Calculated properties

crystal & space group & system & method & mean outward shift of the defect site's first shell of neighbours [Å] & largest shift of a host atom [Å] \\
\hline
BaKSb & #157 & neutral barium monovacancy (VBa), 27-atom simulation cell & DFT-r2SCAN & -0.060 & 1.003 \\